Calculated properties

We ran DFT-LDA on NbMoSe4 in Cmm2 (remark: doubtful: it includes the strain energy of another functional's geometry) and found that its formation energy from the elements is -0.79 eV per atom.
When Hf$_{2}$NiCu$_{3}$AlGa in P3m1, no. 156 (under biaxial strain of +2.25% in the (0001) plane, other dimensions fixed) is calculated with DFT (r2SCAN), the average nearest-neighbor distance ⟨d$_{NN}$⟩ is 2.550 Å, the minimum first-shell distance around Ga is 2.507 Å and the longest center-to-vertex distance in the Ga coordination polyhedron is 2.575 Å.
When scandium bismuth oxide (ScBiO$_{4}$) in Cmmm, no. 65 (under biaxial strain of +1% in the (010) plane) is calculated with DFT (PBEsol), the elastic strain energy is 3.193 meV atom⁻¹, the avg. in-plane stress (+ = tension) is 4.138 GPa and the median of the energy distribution of optical transitions is 5.602 eV.
When PdCoNiAuIn$_{6}$ in Pm, no. 6 (under biaxial strain of -1.5% in the (001) plane) is calculated with TM, the density of states within about 0.2 eV of the Fermi energy is 0.370 states/eV per atom.
When zinc selenate in I4$_{1}$/a, no. 88 (-0.75% [100] uniaxial strain) is calculated with HSE06+D3(BJ), the computed band-gap energy is 4.18 eV.
We ran PBEsol+DMFT on lithium strontium copper oxide (LiSr$_{2}$CuO$_{4}$) in P4/mmm, no. 123 (with the lattice vectors of LiSr$_{2}$AgO$_{4}$) and found that its computed band-gap energy is 1.51 eV.
When B$_{5}$N$_{2}$PAs$_{2}$ in R3m, no. 160 is calculated with DFT (PBEsol), the density of states within about 0.2 eV of the Fermi energy is 0.034 states/eV per atom.
When intermetallic V$_{4}$Pd$_{5}$Pt$_{3}$ in C2, no. 5 is calculated with PET-OMat-S (machine-learned potential), the Voigt–Reuss–Hill shear modulus is 84.50 GPa, the Hill-averaged Young's modulus is 222.1 GPa, the VRH Poisson's ratio is 0.314, the aggregate compressional wave velocity V$_{P}$ is 4.982 km/s, the v$_{t}$ (polycrystal) is 2.593 km/s and the elastic-constant Debye temperature T$_{D}$ is 353.9 K.
We ran vdW-DF-C09 on lithium hafnium rhodium germanide (LiHfRhGe) in F$\bar{4}$3m, no. 216 (remark: doubtful) and found that its direction-averaged hole mass m$_{h}$ (harmonic mean) is 0.618 m0.
When intermetallic Ag$_{8}$In$_{3}$Sn in R3m, no. 160 (uniaxially strained by +3% along [0001], zero transverse strain) is calculated with HSE12, the density of states within about 0.4 eV of the Fermi energy is 0.300 states/eV per atom, the elastic strain energy is 5.571 meV atom⁻¹ and the uniaxial tensile stress (negative in compression) is 2.894 GPa.
When calcium lead selenide (Ca$_{3}$PbSe$_{4}$) in P4/mmm, no. 123 is calculated with vdW-DF-cx, the formation energy from the elements is -1.80 eV per atom.
When Cu2CdSnTe4 in I-42m (+2% uniaxial strain along [110]) is calculated with hybrid DFT (HSE06), the computed min. direct gap is 0.614 eV.
We ran r2SCAN+rVV10 on mercury(II) cyanamide in P2$_{1}$/c, no. 14 (under biaxial strain of -1.5% in the (001) plane, other dimensions fixed) and found that its computed band-gap energy is 2.09 eV.
When NaZnCdInS$_{4}$ in P1, no. 1 is calculated with hybrid DFT (HSE06), the volume per atom is 24.5 Å3/atom.
We ran rigid-ion Morse (force field) on ilmenite-type zinc metatitanate (under biaxial strain of +1% in the (0001) plane) and found that its volume per atom is 10.5 Å3/atom.
We ran hybrid DFT (HSE06) on Ca$_{2}$CdPBi in Cmc2$_{1}$, no. 36 (-1.5% [100] uniaxial strain) and found that its volume per atom is 27.0 Å3/atom.
We ran LDA (VWN) on tungsten tin platinum sulfide (WSn$_{2}$PtS$_{8}$) in P2/m, no. 10 and found that its density of states within about 0.4 eV of the Fermi energy is 0.245 states/eV per atom.
When rubidium magnesium manganese fluoride (Rb$_{2}$MgMnF$_{6}$) in P4/mmm, no. 123 (under biaxial strain of +1.5% in the (001) plane, other dimensions fixed) is calculated with PBEsol+U (remark: not the ground state), the max. atomic spin moment m$_{s}$ is 4.694 μ_B.
When Ga$_{4}$AlBP$_{4}$Sb$_{2}$ in Cm, no. 8 is calculated with SevenNet-l3i5 (machine-learned potential) (remark: without LO-TO splitting), the highest optical phonon frequency at Γ is 560 cm^-1.
We ran SevenNet-0 (machine-learned potential) on cobalt silicide (Co$_{4}$Si$_{5}$) in I4/mmm, no. 139 and found that its volume per atom is 10.8 Å3/atom.
We ran GW (G₀W₀@HSE06) on Au$_{2}$HgSiS$_{3}$Se in Cm, no. 8 and found that its computed min. direct gap is 1.535 eV and its median of the energy distribution of optical transitions is 5.839 eV.
When intermetallic WCu$_{4}$ in R$\bar{3}$m, no. 166 (with the lattice vectors of WPd$_{4}$) is calculated with DFT (r2SCAN), the density of states within about 0.2 eV of the Fermi energy is 0.509 states/eV per atom, the C11 is 80.85 GPa, the C12 is 126.5 GPa, the C13 is 23.34 GPa, the C33 is 104.2 GPa and the C44 is 26.57 GPa.
When hexalithium uranate in R$\bar{3}$m, no. 166 (under biaxial strain of +3% in the (0001) plane) is calculated with DSH, the computed band-gap energy is 6.46 eV.
When Hf$_{4}$CO in I4$_{1}$md, no. 109 is calculated with DFT (PBEsol) (remark: without LO-TO splitting), the highest optical phonon frequency at Γ is 638 cm^-1.